Calculated properties

When silicon-site calcium (CaSi) in 4H-SiC (space group P63mc) (4H polytype, charge -1, spin 1/2, on the quasi-cubic site of Si, about Cs symmetry, nucleus: C with 4 Si at 1.87 to 1.89 Å, 2.91 Å from the atom with the most spin, mean of 2 alike) is calculated with DFT-HSE06, the ¹³C isotropic hyperfine parameter a_iso is 3.51 MHz, the dipolar ¹³C hyperfine coupling constant T (A∥ = a_iso + 2T) is 1.70 MHz, the ∫(ρ↑ − ρ↓) dV over the atom's Voronoi cell is 0.011 electrons, the site-projected net spin of s character (PAW sphere) is 0.001 electrons and the Np↑ − Np↓ in the atom's PAW sphere is 0.006 electrons.